Computed values

When Cl on C's site next to P on C's site in 4H-SiC (P63mc) (4H polytype, charge -1, spin 1/2, on the hexagonal site of C and the quasi-cubic site of C, about C1 symmetry, nucleus: C with 4 Si at 1.83 to 1.89 Å, 1.83 Å from the atom with the most spin) is calculated with PBEsol on HSE06 geometries (remark: probably depends on the cell's size), the A<sub>iso</sub>(¹³C) is 24.6 MHz, the dipolar ¹³C hyperfine coupling constant T (A∥ = a<sub>iso</sub> + 2T) is 1.54 MHz and the atomic spin population (Voronoi partitioning) is 0.025 electrons.

We ran r2SCAN ΔSCF on r2SCAN+rVV10 geometries on a C atom (in C2H4; bonded to 2 H and C, and to Al of the surface; one of 2 alike) of the adsorbed product of the step Et* → CH2=CH2* + H* (earlier: Et is adsorbed alone) on pristine aluminum (111) substrate (θ = 0.91 nm⁻²) (remark: its lab check passed, but had no case like this; the product may have lower forms) and found that its C 1s core-level binding energy relative to E<sub>F</sub> (calibrated against one experimental peak) is 283.06 eV.